Ga4NP3 (space group P3m1) / PBEsol / V/N: 17.9 Å³ per atom
Lu2Zn2AsSbO2 (space group P4mm) / PBEsol (remark: doubtful) / c-axis lattice thermal conductivity at 300 K: 1.304 W/mK
Pd2Sn3 (space group P-3m1), at the lattice parameters of Pd2Ga3 / SG4 / density of states within about 0.2 eV of the Fermi energy: 0.373 states/eV per atom
SrCaAl2Si2O8F2 (space group C2), -1.5% biaxial strain in the (010) plane / GW (G0W0@r2SCAN) / calculated band gap: 8.34 eV
NiAgCu2 (space group P4mm) / HSE06 / density of states within about 0.2 eV of the Fermi energy: 0.322 states/eV per atom / mean carrier speed at the Fermi energy: 7.696 10⁵ m/s
V3Mo2Rh (space group P4/mmm) / rev-vdW-DF2 / E_form: -0.20 eV per atom
Au2CuSn (space group R3m), -1% (10-10) biaxial strain / HSE06 / calculated band gap: 0.00 eV
Ag2HgGeTe4 (space group I-42m) / PET-OMat-S (machine-learned potential) / arithmetic mean of the Voigt and Reuss shear moduli: 12.58 GPa / modulus of elasticity (Hill average): 33.93 GPa / c11: 46.81 GPa / c12: 32.17 GPa / c13: 32.92 GPa / c33: 46.64 GPa
BaCdOSe (space group P6_3mc), +0.75% (0001) biaxial strain / PBEsol / lowest optical phonon frequency at Γ (imaginary shown as negative): 39.74 cm⁻¹ / average ε_∞: 5.732 / n_avg (long-wavelength limit, mean over directions): 2.394 / birefringence (n_e − n_o): -0.296
L10 NiFe (space group P4/mmm), +1.5% biaxial strain in the (110) plane, other dimensions held / EAM (force field) (remark: without LO-TO splitting) / highest-frequency Γ mode without LO–TO splitting: 432 cm⁻¹
In3Al2P5 (space group I-4m2), -2% (001) biaxial strain / rVV10 / V/N: 23.8 Å³ per atom
HfZrN2 (space group P63/mmc) / PET-OMat-S (machine-learned potential) / arithmetic mean of the Voigt and Reuss shear moduli: 159.1 GPa / modulus of elasticity (Hill average): 389.9 GPa / c11: 452.4 GPa / c12: 136.5 GPa / c13: 129.0 GPa / c33: 436.4 GPa